1. tetragonal LaTeI (P4/nmm): MS1 V/N 35.0 Å3/atom
2. rhombohedral KScC2O6 (R-3): GGA-PBEsol (remark: without LO-TO splitting) ω_max(Γ) 1410 1/cm
3. trigonal Bi2STeCl2 (P3m1): MGGAC computed direct band gap 1.726 eV
4. rhombohedral KNa2Au3SbP (R3m), biaxially strained by -1.6% in the (0001) plane: r²SCAN ε_⊥ (normal to the (0001) plane) 1.388 %